DFT results

compound & symmetry & method & remark & result & lab value \\
\hline
RbNbWO6 & Cc & at 0 K, r2SCAN & - & largest clamped Pockels coefficient r 27.79 pm/V; clamped n³r in the best direction 264.2 pm/V; largest clamped n³r over the permittivity along the field 5.32 pm/V & - \\
CsCl-type PdAl & - & isotropic Eliashberg theory in PBEsol & - & superconducting temperature by isotropic Eliashberg theory 0.5 K & - \\
CaBi2Cl2 & R-3m & rev-vdW-DF2 & - & net moment 0.00 μB/atom & - \\
B2 AuCd & - & r²SCAN & - & width of the hyperbolic range of photon energy 0.00 eV; chroma C* 4; lightness L* 92; redness a* -3; yellowness b* -2; least plasma energy over polarisations 9.14 eV & - \\
Cd2Mn3O8 & C2/m & r2SCAN+U & the magnetic order is undecided & net moment 0.69 μB/atom & - \\
BaAg6O8Cl & Fm-3m & r²SCAN & - & energy of formation -0.54 eV/atom & - \\
Sr3Ag4Te & R-3m & r2SCAN+rVV10 & - & density 5.91 g/cm³; energy above competing phases 38 meV/atom; cohesive energy 3.30 eV/atom; states at Fermi level 0.37 per eV per atom & - \\
Rb2NbVO6 & C2/m & r²SCAN & - & volume 17.2 Å³/atom & - \\
marcasite-type iron diphosphide & - & r²SCAN & - & density 5.19 g/cm³; energy above competing phases -38 meV/atom; cohesive energy 4.25 eV/atom & density = 5.107 g/cm³ (loellingite, 298 K) \\
Sr2LaNbO6 & R3 & r²SCAN & - & density 5.44 g/cm³; cohesive energy 6.38 eV/atom & - \\
Nb3Be2B2 & Immm & PBEsol & - & product of λ and the phonons' mean square energy 560 meV²; logarithmic mean energy of the phonons that couple 32.2 meV & - \\
BaSrCdSb2 & Cmc21 & HSE06 & - & calculated least direct gap 1.16 eV; density 5.40 g/cm³; energy above competing phases -24 meV/atom & - \\
Tl5Se2Cl & I4/mcm & r2SCAN+rVV10 & - & density-of-states mass of the electrons 0.27 mₑ; electron mass in the lightest direction 0.23 mₑ; electron mass in the heaviest direction 0.30 mₑ; electrons' distance to the next band at their edge 0.75 eV; density-of-states mass of the holes 0.24 mₑ; hole mass in the lightest direction 0.16 mₑ & - \\
AgAlCl5 & I-4 & r2SCAN+rVV10 & - & energy of formation -1.26 eV/atom & - \\
In2GeSiO6 & C2 & HSE06 & - & energy of formation -1.82 eV/atom & - \\
La2YbS4 & I-42d & r²SCAN & - & net moment 0.00 μB/atom & - \\
NaAgTe6 & R-3m & r2SCAN+rVV10 & - & net moment 0.00 μB/atom & - \\
Cs2PbI2F2 & I4/mmm & r2SCAN+rVV10 & - & density 5.47 g/cm³; energy above competing phases 65 meV/atom; cohesive energy 3.41 eV/atom & - \\
Ba3Ti3O6(BO3)2 & P-62m & an independent-particle absorption spectrum (r2SCAN, shifted to HSE06's gap) & - & birefringence at 589 nm 0.156; refractive index at 589 nm 2.11; calculated height of the onset of absorption above the band gap 0.45 eV & - \\
La2Cu3Hg6Cd8 & R-3m & r²SCAN & - & volume 21.2 Å³/atom & - \\
Cs2YAcO4 & P3m1 & PBEsol & - & density 6.68 g/cm³ & - \\
TeS & P3221 & r2SCAN+D4 & without LO-TO splitting & top optical phonon 303 cm-1 & - \\
PbGeSe2 & R3m & r2SCAN+rVV10 & - & net moment 0.00 μB/atom & - \\
Ir5Zn2SiB2 & P4/mbm & PBEsol, at 300 K with vibrations & - & volume at 300 K with vibrations by PBEsol 12.39 Å³ per atom & - \\